DFT results

Q: What does r2SCAN+rVV10 give for a Ga atom (in CH3Ga; bonded to C, and to 4 O of the surface) of the adsorbed product of the step O-H* + O-GaMe2* → (O)2GaMe* + CH4 (earlier: GaMe3 binds at O-H and loses Me as CH4) on hydroxyl-terminated beta-Ga2O3 (010) surface carrying 5.8 OH/nm² at terminal sites and 5.8 OH/nm² at bridging sites (coverage 0.73 per nm²) (remark: the product may have lower forms)?
A: The r(Ga-C) is 1.95 Å, the length of the shortest bond from gallium to surface oxygen is 1.96 Å, the length of the longest bond from gallium to surface oxygen is 2.02 Å and the vertical offset Δz from the highest non-H atom of the pre-adsorption surface is -0.3 Å.